Compound & Space group & Case & Functional & Remark & Nuclear quadrupole coupling constant (NQCC) of gallium-69 [MHz] & Spin density integrated over the atom's Voronoi cell [electrons] \\
\hline
monoclinic GaInO$_{4}$Zn & P2/m & pair made of fluorine in an interstitial position and fluorine in an interstitial position, Ga and Zn ordered in rows, charge -1, spin 1/2, about Cs symmetry, nucleus: Ga with 1 F at 1.89 Å and 5 O at 1.91 to 2.11 Å, 1.91 Å from the atom with the most spin, mean of 2 alike & PBEsol on HSE06 geometries & this charge is never the stable one & -23.7 & -0.005 \\